We ran r²SCAN on W2MoMn3B4 (Amm2) and found that its nearest neighbours (B–B) is 1.80 Å, its nearest neighbours (Mn–B) is 2.23 Å, its nearest neighbours (W–B) is 2.32 Å and its nearest neighbours (Mo–B) is 2.33 Å.
When the titanium iridium sulfide Ti3IrS6 (R-3) is calculated with r²SCAN, the permittivity at 633 nm (ε1) is 2.6 and the permittivity at 633 nm (ε2) is 13.
We ran r²SCAN on Sn-119 Moessbauer spectrometry of lanthanum palladium tin germanide LaPdSnGe (Cmcm) and found that its isomer shift against CaSnO3 or SnO2 (Sn) is 1.91 mm/s, its quadrupole splitting (Sn) is -0.67 mm/s, its field gradient Vzz (Sn) is 8.02 ×10²¹ V/m² and its field gradient's asymmetry (Sn) is 0.20.
When the magnesium iron iridium oxide Mg2FeIrO6 (R3) is calculated with r2SCAN+U, the site moments (Fe) is 3.85 μB and the site moments (Ir) is -0.72 μB.
When Ti4Rh5Al (P4/mmm) is calculated with r²SCAN (remark: metallic, and in good metals electrons carry most of the heat), the bulk over shear modulus is 3.22, the longitudinal sound speed is 5.88 km/s, the transverse sound speed is 2.75 km/s, the mean sound speed is 3.10 km/s, the Debye temperature is 379 K and the minimum lattice thermal conductivity is 1.1 W/(m K).
When AsOF (P2_1) is calculated with r2SCAN+rVV10, the electron density of states mass is 2.0 m_e, the effective density of conduction states at 300 K is 6.9e+19 per cm³, the distance to the next conduction band is 0.53 eV, the hole mass is 2.1 m_e, the hole density of states mass is 3.6 m_e and the effective density of valence states at 300 K is 1.7e+20 per cm³.
We ran r²SCAN on intermetallic CeCd3 (Fm-3m) and found that its density is 8.15 g/cm³.
We ran r2SCAN+rVV10 shifted to the HSE06 gap on Sr4PCl5 (Immm) and found that its refractive index at 589 nm (along a) is 2.04, its refractive index at 589 nm (along b) is 1.95 and its refractive index at 589 nm (along c) is 1.98.
When strontium selenide (P6_3/mmc) is calculated with r2SCAN+rVV10, the formation energy is -2.3 eV/atom. In the lab, SrSe (Fm-3m) shows a formation enthalpy of -1.999 eV/atom (298 K).
When the uranium vanadium antimonide U3VSb5 (P6_3/mcm) is calculated with r²SCAN, the sizes of spin moments (with spin-orbit coupling, U) is 2.30 μB, the sizes of spin moments (with spin-orbit coupling, V) is 2.27 μB and the net spin moment (with spin-orbit coupling) is 9.53 μB per formula unit.
We ran r²SCAN on ordered TiCuGe0.5Si0.5As (P-4m2) and found that its volume is 15 Å³/atom.
We ran HSE on the strontium tin nitride Sr7Sn3N2 (Cmmm) and found that its theoretical band gap with spin-orbit coupling is 0.00 eV.